DFT results

Compound & Symmetry & Theory & Remark & ΔE$_f$ [eV/atom] \\
\hline
Zn$_6$S$_2$SeTe$_3$ & P3m1, no. 156 & GGA-PBEsol & - & -0.53 \\
Sr$_2$Mn$_2$CP$_2$ & C2/m, no. 12 & r²SCAN & - & -0.63 \\
Hf$_4$InGaN$_2$ & P$\bar{6}$m2, no. 187 & PET-OMat-S (machine-learned potential) & - & -1.10 \\
CsSnBiBr$_6$ & P$\bar{3}$1m, no. 162 & GGA-PBEsol & - & -1.10 \\
Al$_2$Ir & I4$_1$/amd, no. 141 & DFT-LDA & doubtful: it includes the strain energy of another functional's geometry & -0.60 \\
Hf2Pt6B & Fm-3m & SevenNet-l3i5 (machine-learned potential) & - & -0.86 \\
TiReTe4 & Pmmn & r2SCAN+rVV10 & - & -0.36 \\
Cs$_2$SnBr$_4$I$_2$ & I4/mmm, no. 139 & BLYP & - & -1.32 \\